Simulation summary

In8AlGaAs10 in Cm, no. 8 was studied in PET-OMAD-S (machine-learned potential), where its cell volume per atom equals 27.1 A^3/atom.